DFT results

Within HSE06+D3, a nanosheet of tin disulfide (space group R-3m, No. 166) (2 layers) is found to have an energy of cleavage of 0.2 J m⁻².

The (11-20) facet of AlBaMgPd (space group R3m, No. 160) (4.5 Å film) was studied in r²SCAN+SOC, where its workfunction equals 3.1 eV.

Within r2SCAN, NiRb₂Sb₂ (space group Cmcm, No. 63) is found to have a unit cell dimension a of 7.476 Å, a unit-cell edge length b of 14.37 Å, a lattice constant c of 6.396 Å, a ρ_calc of 4.573 g cm⁻³, a nearest-neighbor distance averaged over all atoms of 2.921 Å and a shortest nearest-neighbor distance of 2.528 Å.

Within HSE06, Ca2ScPd4Ge3 (space group P-4m2) is found to have a compression modulus of 92 GPa.

An Ag dopant on a Si site (next to 3 Co and 6 Ti) in CoSiTi (space group P-62m, No. 189) (1 in 9) was studied in PET-OMat-S (machine-learned potential), where its substitution energy equals 3.5 eV.

Within r2SCAN, Al₂O₅Si (space group Cmcm, No. 63) is found to have an effective mass of electrons of 0.41 mₑ.

Cu substituting for Ag in Ti2Ag (space group I4/mmm) (1 in 9) was studied in PBEsol, where its substitution energy equals 0.1 eV.

Within BLYP, C₃Si₂Ti (space group Imm2, No. 44) is found to have an effective mass of electrons of 0.42 mₑ.

Within HSE06, a Sn dopant on an Al site (site 4 of 5) in AgAl₇Ca₂ (space group C222, No. 21) (1 in 21) is found to have a near-Fermi-level density of states (DOS, window half-width ≈ 0.4 eV) of 0.224 states/eV per atom.

A neutral vacancy on the Al sublattice (site 1 of 2) in ordered In₀.₃₇₅Ga₀.₃₇₅Al₀.₂₅P (space group Pmm2, No. 25) (64-atom cell, from the pure elements) was studied in HSE06 (remark: doubtful: it includes the strain energy of another functional's geometry), where its energy of formation equals 6.1 eV.

Within HSE03, the (110) facet of Al₅IrRh₄ (space group P4/mmm, No. 123) (8.4 Å film) is found to have a calculated E_gap of 0.0 eV.

The (100) facet of CoFe₂Ni₃ (space group Cmmm, No. 65) (3.5 Å film) was studied in r2SCAN, where its nearest-neighbor distance averaged over all atoms equals 2.390 Å, its z_max − z_min of the slab's atomic positions equals 1.923 Å and its shortest nearest-neighbor distance equals 2.387 Å.

A neutral O self-interstitial in FrHO (space group Cmc2₁, No. 36) (36-atom cell, from the pure elements) was studied in MS1 (remark: doubtful: it includes the strain energy of another functional's geometry), where its energy of formation equals 2.1 eV.

Within PBEsol, AlBiCsH (space group P3m1, No. 156) is found to have a compression modulus of 24 GPa.

Within r2SCAN, Ge₂O₆V (space group C2/c, No. 15) is found to have an E_f of -2.0 eV atom⁻¹.

A neutral P vacancy in Ni7GaP2 (space group I4/mmm) (50-atom cell, from the pure elements) was studied in r2SCAN, where its energy of formation equals 3.4 eV.

Within r²SCAN+D3(BJ), a P dopant on a Se site (site 2 of 5) in ordered HfS₀.₆SeTe₀.₄ (space group P3m1, No. 156) (1 in 15) is found to have a substitution energy of 1.5 eV.

Br₄Cl₂Cs₂KMo (space group I4/mmm, No. 139) was studied in PBEsol (remark: doubtful: the cell and its end members may not have kept one structure), where its mixing enthalpy with respect to Fm-3m Cs₂KMoBr₆ and Fm-3m Cs₂KMoCl₆ equals 2.065 meV per atom.

Within MS-PBEl, the (101) facet of Ca₄InSb (space group P4/mmm, No. 123) (17.2 Å film) (remark: doubtful: it includes the strain energy of another functional's geometry) is found to have a surface energy of 0.4 J m⁻².

A Ba dopant on a K site (10-fold site) in H₅K₃Pd (space group P4/mbm, No. 127) (1 in 12) was studied in WC, where its total spin moment per cell equals 0.998 Bohr magnetons and its maximum site-projected spin moment equals 0.034 Bohr magnetons.

The (001) facet of AgSe₂Y (space group P-42₁m, No. 113) (12.8 Å film) was studied in rSCAN, where its electron affinity χ equals 3.6 eV.

Within HISS, AgCuGeHgS₄ (space group I-4, No. 82) is found to have a calculated maximum gap around the Fermi energy of 1.701 eV and a calculated E_LUMO − E_HOMO of 1.701 eV.

A Ta dopant on a Mo site in C₃MoTi₂W (space group P1, No. 1) (1 in 4) was studied in rev-vdW-DF2, where its near-Fermi-level density of states (DOS, window half-width ≈ 0.4 eV) equals 0.371 states/eV per atom.

A neutral Mg self-interstitial in Mg₃MoO₆ (space group R-3, No. 148) (40-atom cell, from the pure elements) was studied in LDA (remark: doubtful: it includes the strain energy of another functional's geometry), where its energy of formation equals -0.8 eV.